| crystal | symmetry | system | functional | remark | result |
|---|---|---|---|---|---|
| NiB | I41/amd | (110) surface, 6.2 Å film | HSEsol | doubtful: it includes the strain energy of another functional's geometry | γ_surf 1.95 J/m² |
| TiTaMoRh | F-43m | - | PBEsol | - | average volume per atom 15.3 A^3/atom |
| Mn₃Fe₉CoNi₂ | Cm | - | PBEsol | doubtful | enthalpy of formation 0.04 eV atom⁻¹ |
| Cd3ZnS3Te | Cm | (010) surface, 10.3 Å film | HSE06 | - | electron affinity 3.75 eV |
| ScFe₄P₂ | P4₂/mnm | - | r²SCAN | - | magnetization M 1.43 μ_B/atom |
| HfTiNb6 | Cmmm | V substituting for Nb (next to 2 Hf, 10 Nb and 2 Ti), 1 in 24 | r²SCAN | - | density of states within about 0.4 eV of the Fermi energy 1.450 states/eV per atom |
| Nb₃W₃Al₂ | R32 | - | r²SCAN | - | mass per unit volume 11.24 g/cm^3; avg. NN distance rNN 2.607 Å; length of lattice vector a 7.187 Å; lattice constant c 8.757 Å; mean separation ⟨d⟩ between niobium and its 14 closest neighbors 2.951 Å |
| ordered Cs₀.₅K₀.₅NaTe | P2₁/m | - | PBEsol | - | electron band mass 0.22 m_e |
| Ti₂PdN | R-3m | neutral Ti_Pd, 28-atom supercell, referenced to the pure elements | MS-PBEl | doubtful: it includes the strain energy of another functional's geometry | defect formation energy 0.69 eV |
| In₆As₅Sb | P-1 | neutral Vac_In (next to 6 As), 24-atom supercell, referenced to the pure elements | r²SCAN | doubtful: it includes the strain energy of another functional's geometry | defect formation energy 1.85 eV |
| ordered Zr₀.₅Ti₀.₅Se₂ | P2/m | Na_Ti, 12.5% Na-doped | rVV10 | - | density of states within about 0.4 eV of the Fermi energy 0.291 states/eV per atom |
| ReGa3 | P42/mnm | (100) surface, 9.7 Å film | PBEsol | - | avg. NN distance rNN 2.494 Å; slab thickness d between the centres of the outermost atoms 8.644 Å; minimum interatomic distance 2.337 Å |
| CrCo₅ | Amm2 | - | MEAM (force field) | without LO-TO splitting | maximum zone-center phonon frequency (no LO-TO splitting) 260 1/cm |
| Ni₂SnSb | P-6m2 | - | MACE-MPA-0 (machine-learned potential) | - | bulk modulus K 105 GPa |
| YbCoIn₅ | P4/mmm | neutral Vac_In (12-fold site), 28-atom supercell, referenced to the pure elements | PBEsol | - | defect formation energy 1.39 eV |
| ordered CsCuCdSe₀.₅S₁.₅ | Cm | - | r²SCAN | doubtful: the cell and its end members may not have kept one structure | energy of mixing ΔE_mix (reference states: CsCuCdSe₂ and CsCuCdS₂, both in space group Cmme) 1.538 meV atom⁻¹ |